formula, space group, system, method, electron affinity [eV], experiment
KF, Fm-3m, "(110) surface, 16.9 Å film", PBEsol, 0.82, -
orthorhombic GaAl2P3, "Imm2, #44", "(100)-oriented surface, 3.9-Å-thick slab", r2SCAN, 3.67, -
YTaO4, I-4m2, "(100) surface, 8.0 Å film", revPBE, 2.70, -
hexagonal Cd2SSe, "P63mc, #186", "(10-10)-oriented surface, 11.0-Å-thick slab", r2SCAN, 4.59, -
monoclinic Cd4S2SeTe, "Cm, #8", "(010)-oriented surface, 10.7-Å-thick slab", r2SCAN, 4.09, -
GeSiO4, P-421m, "(001) surface, 5.6 Å film", PBE+D3, 5.21, -
orthorhombic TaNbO5, "Pmn21, #31", "(100)-oriented surface, 9.6-Å-thick slab", HSE06@PBE, 3.36, -
monoclinic Sb4Se3S3, "P2/m, #10", "two-dimensional crystal, 2L", optB88-vdW, 5.32, -
rock-salt aluminum nitride, -, "(001)-oriented surface, 10.1-Å-thick slab", PBEsol+D3, 1.41, "AlN (wurtzite, P63mc): electron affinity = 1.9 eV (298 K)"
trigonal SiH, "P-3m1, #164", "two-dimensional crystal, 5L", r2SCAN+D3(BJ), 3.00, -
tetragonal RbTlO, "P4/nmm, #129", "(100)-oriented surface, 7.6-Å-thick slab", PBE, 2.78, -
chalcopyrite magnesium silicon arsenide, -, "(110)-oriented surface, 12.6-Å-thick slab", HSE06@PBE, 4.04, -